formula; symmetry; case; functional; remark; result
Pt5Se7Te3; Cm; neutral Te-on-Se antisite (site 3 of 7), 45-atom cell; rVV10; -; electronic DOS in a window of about ±0.4 eV centered on the Fermi energy 0.356 states/eV per atom
trigonal MoS8Ta2W; P3m1, No. 156; neutral antisite sulfur on the tungsten sublattice, 48-atom host supercell; r2SCAN+SOC; -; electronic DOS in a window of about ±0.4 eV centered on the Fermi energy 0.386 states/eV per atom
tetragonal AgGa4Ir3La2; P-4m2, No. 115; neutral gallium vacancy (site 2 of 3), 30-atom host supercell; r2SCAN+rVV10; -; electronic DOS in a window of about ±0.4 eV centered on the Fermi energy 0.601 states/eV per atom
LaNi2Al5; Immm; Mn substituting for Ni, 1 in 8; HSE06; -; "electronic DOS in a window of about ±0.4 eV centered on the Fermi energy 0.285 states/eV per atom; spin polarisation near the Fermi level -4.81 %; total spin moment ms of the cell 3.248 Bohr magnetons; highest spin moment of any atom 3.709 Bohr magnetons"
monoclinic GeSiTi; Pm, No. 6; -; LDA; doubtful: the average over energy may be far from the value at the Fermi level itself, and can even change the other way; electronic DOS in a window of about ±0.4 eV centered on the Fermi energy 0.334 states/eV per atom
tetragonal Ag2La5Sn; I4/mcm, No. 140; lanthanum-site yttrium (12-fold site), 1/20 substitution; HSE06; -; electronic DOS in a window of about ±0.4 eV centered on the Fermi energy 0.925 states/eV per atom
Hf5Al11; P4mm; Sn substituting for Al (site 2 of 7), 1 in 22; HSE06; -; electronic DOS in a window of about ±0.4 eV centered on the Fermi energy 0.294 states/eV per atom
Ti2MoSi2; P4/mbm; -; MN12-L; -; electronic DOS in a window of about ±0.4 eV centered on the Fermi energy 0.424 states/eV per atom
trigonal BaCaGa2Pt2; P-3m1, No. 164; neutral calcium vacancy, 24-atom host supercell; r2SCAN+SOC; -; electronic DOS in a window of about ±0.4 eV centered on the Fermi energy 0.522 states/eV per atom
monoclinic InS2Sc4; P21/m, No. 11; -; SCAN+rVV10; -; electronic DOS in a window of about ±0.4 eV centered on the Fermi energy 0.599 states/eV per atom
trigonal Hf3N6NbTa2; P3m1, No. 156; neutral hafnium vacancy (site 2 of 3), 48-atom host supercell; PBEsol; -; electronic DOS in a window of about ±0.4 eV centered on the Fermi energy 0.295 states/eV per atom
tetragonal In3Pt12Ta; P4/mmm, No. 123; indium-site zinc (site 1 of 2), 1/6 substitution; r2SCAN; -; electronic DOS in a window of about ±0.4 eV centered on the Fermi energy 0.515 states/eV per atom